With LC-ωPBE, we obtain for a C3≡Si• dangling bond near the SiO2/4H-SiC(1-100) interface (0.3 Å into the 4H-SiC from interface 2, total charge 0, reaction: Si• + H2 → Si-H + H) (remark: one path at one site in one model; the same calculation in HSE06 missed its lab check) an activation energy of the forward reaction of 0.69 eV.